Simulation summary

Q: What does r2SCAN+rVV10 give for the Mo3Te2Se4 (20-3) surface in No. 8 (remark: may be polar)?
A: The surface energy σ is 0.67 J m-2.

Task: estimate the r2SCAN meta-GGA result for the rhombohedral Zn2GeO4 (21-31) surface.
Answer: surface energy σ 1.01 J m-2

Task: estimate the r2SCAN meta-GGA result for the (110) surface of Ru3Ge4As3 in Im-3m.
Answer: surface energy σ 1.31 J m-2

Task: estimate the r2SCAN meta-GGA result for the La6Mg23Bi (110) surface in No. 225.
Answer: surface energy σ 0.89 J m-2